DFT results

crystal  space group  theory  remark  result
CsTaOBrCl3  P1  GGA-PBEsol  -  ⟨ε∞⟩ 3.485; direction-averaged n(0) 1.867
trigonal ordered PtSe₁.₂Te₀.₈  P3m1  HSE06+D3(BJ)  -  B0 88 GPa
monoclinic ThMgI₂Br₄  C2/m  rVV10  -  formation energy -1.74 eV per atom
trigonal InKSe₂  P-3m1  vdW-DF3-opt1  without LO-TO splitting  highest Γ-point phonon frequency 195 cm⁻¹